Simulation summary

* SrYAgCl6 in P-31c: r2SCAN+rVV10 electron band mass 3.10 m_0
* trigonal Cs2WF6 in P-3m1: r2SCAN+U electron band mass 17.00 m_0